HfFeIrIn (F-43m), +2.4% biaxial strain in the (110) plane, other dimensions held
functional: PET-MAD-S 1.6 (machine-learned potential)
frequency of the lowest Γ-point optical mode (negative values denote imaginary frequencies): 143.4 cm^-1

ordered Sn0.25Si0.75 (Cm), +3% biaxial (001) strain at constant perpendicular cell length
functional: SevenNet-0 (machine-learned potential)
remark: without LO-TO splitting
top zone-centre optical mode: 401 cm^-1